First-principles data

DFT (r2SCAN) run on Li2HfTiIr2Sn2 in P-4m2 finished: energy separation ΔE to the next valence band = 0.02 eV
DFT (r2SCAN) run on Ba2RhAg in #38 finished: real permittivity ε′ at 633 nm = 0.49, dielectric loss factor ε″ at 633 nm wavelength = 15
DFT (r2SCAN) run on HfTiN in #31 finished: electronic DOS at the Fermi energy = 0.44 per eV per atom
DFT (r2SCAN) run on SrSc4 in #139 finished: shortest Sc–Sc bond length = 3.18 Å, shortest Sr–Sr bond length = 3.53 Å
DFT (r2SCAN) run on ordered Zr0.5Ti0.5Rh3 in #194 (remark: metallic, and in good metals electrons carry most of the heat) finished: K/μ = 2.16, longitudinal acoustic velocity = 5.98 km s⁻¹, vt = 3.20 km s⁻¹, average elastic wave velocity vm = 3.57 km s⁻¹, T_Debye = 435 K, glass limit of κ_lat = 1.2 W/(m K)
r2SCAN+rVV10 run on SrLa2Se4 in Fd-3m finished: shear elastic modulus = 7.7 GPa, modulus of elasticity = 21.8 GPa, Poisson's ratio (μ) = 0.42, mass density = 4.53 g/cm^3, bulk modulus (K) = 45.0 GPa, universal anisotropy index (5G_V/GR + KV/KR − 6) = 4.3
hybrid DFT (HSE06) run on C14H14CoN2O4 in #2 finished: calculated E_gap = 2.91 eV
DFT (r2SCAN) run on RhGe2 in #140 finished: width of the energy range where the principal components of Re ε differ in sign = 0.00 eV, avg. Im ε_inter for λ from 800 to 2500 nm = 25